Simulation summary

According to r2SCAN meta-GGA, Al(SO4)(OH) (C2/c) has a bulk modulus of 90 GPa.

At the r2SCAN meta-GGA level, GdAg2 (I4/mmm) shows a bulk modulus of 79 GPa.